DFT-PBEsol gives a neutral silicon vacancy (V_Si) (site 5 of 6) in Ir3Ni5Si8 (space group Cm) (32-atom supercell, elemental reference states) a defect formation energy of 3.0 eV. PBEsol+DMFT predicts that TiAg2Al (space group P4/mmm) has a maximum long-time d-shell magnetic moment in the paramagnetic phase of 0.629 μ_B, an instantaneous d-shell moment (maximum over sites) of 1.766 μ_B and a quasiparticle mass renormalisation of 1.555. DFT (r2SCAN) predicts that a bismuth dopant on a lead site (Bi_Pb) (next to 5 S and 1 Se) in Pb4S3Se (space group Cmmm) (1 out of 16) has a substitutional energy of 1.3 eV. BEEF-vdW gives CrTiZrN3 (space group I4mm) a magnetization M of 0.4 μB/atom.